Computed values

Crystal	Symmetry	Theory	Remark	E_f [eV/atom]
rhombohedral CdAlAsS	R3m	rSCAN	doubtful: it includes the strain energy of another functional's geometry	-0.77
rhombohedral VCr3S6	R-3	r2SCAN+rVV10	not the ground state	-1.19
tetragonal V2Ir3Si	P4/mmm	TM	-	-0.58
orthorhombic SrLuCo4Ge4	Cmmm	PET-OMat-S (machine-learned potential)	-	-0.47
trigonal Pb2ZnSSe2	P3m1	PET-MAD-S 1.6 (machine-learned potential)	-	-0.59
cubic Ba2ScAsO6	Fm-3m	MS2	doubtful: it includes the strain energy of another functional's geometry	-2.80
tetragonal Rh3NiAl4	P4/mmm	PBEsol	-	-0.97
orthorhombic IrRh2Al3	Cmmm	r2SCAN+rVV10	-	-1.11
rhombohedral V2PtC	R3m	r2SCAN-L	-	-0.59
rhombohedral BaAg4As2	R-3m	r²SCAN	-	-0.40
orthorhombic Al3GaN2As2	Cmm2	LDA	doubtful: it includes the strain energy of another functional's geometry	-0.61
orthorhombic ordered TiGe0.5Si1.5	Pmm2	HSE06	-	-0.34
tetragonal BaMgPt2Zn	I-4m2	SCAN	-	-0.83
tetragonal HfNi2P2	I4/mmm	HSE06	-	-0.87
monoclinic Sc2Se3 (scandium(III) selenide)	P2_1/m	vdW-DF2	-	-1.73
trigonal Ti3MoCu2	P-3m1	vdW-DF-cx	-	-0.09
trigonal TaZr3Ti2N6	P-3m1	N12	-	-1.51
orthorhombic LiFeSeS	I2_12_12_1	r2SCAN+rVV10	not the ground state; doubtful: it includes the strain energy of another functional's geometry	-0.54
rhombohedral NaAlHfPbO6	R3	MACE-MPA-0+D3(BJ) (machine-learned potential)	-	-2.52
tetragonal ordered In0.5Ga0.5Ni	P4/mmm	LDA	doubtful: it includes the strain energy of another functional's geometry	-0.26
cubic ordered Ge0.625Si0.375	P-43m	PET-OMat-S (machine-learned potential)	-	0.02
AuInSn	Ima2	r²SCAN	-	-0.07
orthorhombic VWCu2	Cmmm	SevenNet-0 (machine-learned potential)	-	0.19
Be3Zn5S5Se3	P3m1	PET-OMat-S+D3(BJ) (machine-learned potential)	-	-0.81